Compound & Space group & Functional & Result \\
\hline
Mg5Ga4Ge & P4/mmm & DFT-r2SCAN & distance between the nearest magnesium and germanium atoms 2.92 Å; distance between the nearest magnesium and gallium atoms 2.93 Å \\
VBi2Na3Se6 & C2/m & r2SCAN+rVV10 & distance between the nearest vanadium and selenium atoms 2.62 Å; distance between the nearest bismuth and selenium atoms 2.91 Å; distance between the nearest sodium and selenium atoms 2.92 Å \\
Pt4Ni3W2 & C2/m & DFT-r2SCAN & distance between the nearest tungsten and nickel atoms 2.55 Å; distance between the nearest nickel and platinum atoms 2.58 Å \\
CuDyPbSe3 & Pnma & DFT-r2SCAN & distance between the nearest copper and selenium atoms 2.42 Å; distance between the nearest dysprosium and selenium atoms 2.83 Å; distance between the nearest lead and selenium atoms 3.13 Å \\
CoCuAc2O6 & C2/m & r2SCAN+U & distance between the nearest cobalt and oxygen atoms 1.89 Å; distance between the nearest copper and oxygen atoms 1.98 Å; distance between the nearest actinium and oxygen atoms 2.68 Å \\
Zr2NbRu5Si2 & P4/mbm & DFT-r2SCAN & distance between the nearest ruthenium and silicon atoms 2.37 Å; distance between the nearest niobium and ruthenium atoms 2.70 Å; distance between the nearest zirconium and silicon atoms 2.77 Å \\
Ni6MnV & P4/mmm & DFT-r2SCAN & minimum Ni–Ni interatomic distance 2.46 Å; distance between the nearest vanadium and nickel atoms 2.46 Å; distance between the nearest manganese and nickel atoms 2.50 Å \\
InBa2O4 & I4/mmm & DFT-r2SCAN & distance between the nearest indium and oxygen atoms 2.11 Å; distance between the nearest barium and oxygen atoms 2.58 Å \\
C18H4Cl4N4S4 & P-1 & r2SCAN+rVV10 & distance between the nearest carbon and hydrogen atoms 1.08 Å; distance between the nearest carbon and nitrogen atoms 1.30 Å; minimum C–C interatomic distance 1.35 Å; distance between the nearest carbon and chlorine atoms 1.72 Å; distance between the nearest carbon and sulfur atoms 1.74 Å \\
C13H17N3O & Cc & r2SCAN+rVV10 & distance between the nearest carbon and hydrogen atoms 1.09 Å; distance between the nearest carbon and nitrogen atoms 1.16 Å; distance between the nearest carbon and oxygen atoms 1.44 Å \\
SnNi2Sc2 & P4/mbm & DFT-r2SCAN & minimum Ni–Ni interatomic distance 2.48 Å; distance between the nearest scandium and nickel atoms 2.67 Å; distance between the nearest nickel and tin atoms 2.80 Å \\
green phase CuSm2BaO5 & - & DFT-r2SCAN & distance between the nearest copper and oxygen atoms 1.98 Å; distance between the nearest samarium and oxygen atoms 2.35 Å; distance between the nearest barium and oxygen atoms 2.59 Å \\
Zn2AuCu2PtTi2 & P-4m2 & DFT-r2SCAN & distance between the nearest titanium and copper atoms 2.62 Å; distance between the nearest titanium and platinum atoms 2.62 Å; distance between the nearest copper and zinc atoms 2.65 Å; distance between the nearest platinum and zinc atoms 2.65 Å; distance between the nearest gold and zinc atoms 2.66 Å \\
Cu2Ni7Sc3 & R-3m & DFT-r2SCAN & minimum Ni–Ni interatomic distance 2.38 Å; distance between the nearest nickel and copper atoms 2.42 Å; distance between the nearest scandium and nickel atoms 2.73 Å; distance between the nearest scandium and copper atoms 2.78 Å \\
Fe2Mn & C2/m & DFT-r2SCAN & minimum Fe–Fe interatomic distance 2.46 Å; minimum Mn–Mn interatomic distance 2.50 Å \\
SnInPd5 & P4/mmm & DFT-r2SCAN & distance between the nearest palladium and tin atoms 2.66 Å; distance between the nearest palladium and indium atoms 2.82 Å; minimum Pd–Pd interatomic distance 2.82 Å \\
In4Rh2EuCa & Amm2 & DFT-r2SCAN & distance between the nearest rhodium and indium atoms 2.76 Å; distance between the nearest calcium and rhodium atoms 2.91 Å; distance between the nearest europium and rhodium atoms 2.91 Å \\
Ce2LiO2S2 & C2/m & DFT-r2SCAN & distance between the nearest lithium and oxygen atoms 1.93 Å; distance between the nearest cerium and oxygen atoms 2.23 Å; distance between the nearest lithium and sulfur atoms 2.77 Å \\
Ca3Ag2Zn7 & R-3m & DFT-r2SCAN & minimum Zn–Zn interatomic distance 2.70 Å; distance between the nearest silver and zinc atoms 2.71 Å; distance between the nearest calcium and silver atoms 3.15 Å; distance between the nearest calcium and zinc atoms 3.15 Å \\
LaCF & C2/m & DFT-r2SCAN & minimum C–C interatomic distance 1.33 Å; distance between the nearest lanthanum and carbon atoms 2.48 Å; distance between the nearest lanthanum and fluorine atoms 2.53 Å \\
Zr2Hf3P2 & C2/m & DFT-r2SCAN & distance between the nearest hafnium and phosphorus atoms 2.63 Å; distance between the nearest zirconium and phosphorus atoms 2.67 Å \\
KOsCl2F6 & Pmmn & r2SCAN+rVV10 & distance between the nearest osmium and fluorine atoms 1.88 Å; minimum Cl–Cl interatomic distance 2.00 Å; distance between the nearest potassium and fluorine atoms 2.53 Å \\
Au3Pd4V & I4/mmm & DFT-r2SCAN & distance between the nearest palladium and gold atoms 2.74 Å; distance between the nearest vanadium and palladium atoms 2.74 Å \\
CrFe6Al5 & Cmmm & DFT-r2SCAN & distance between the nearest iron and aluminum atoms 2.50 Å; distance between the nearest chromium and iron atoms 2.53 Å \\